* HfO2(001) (monoclinic, fluorinated, bridging F: 7.6 nm⁻²), surface Hf atom (bonded to 4 O and 2 F, and to N of the adsorbate; 0.9 Å below the adsorbate-free surface's top heavy atom; one of 2 alike) beside intact adsorbed HfCp(NMe2)3, coverage = 0.95/nm2: r2SCAN ΔSCF on r2SCAN+rVV10 geometries (remark: its lab check passed, but had no case like this; one of several forms of this termination; the surface is metastable, as it has a lower form; less sure for a transition metal in a compound) Hf 4f7/2 relative binding energy (substrate line set to zero) -0.05 eV, initial-state component of the Hf 4f7/2 binding energy shift with respect to the substrate line -0.15 eV, Hf 4f7/2 final-state shift vs. the substrate line 0.10 eV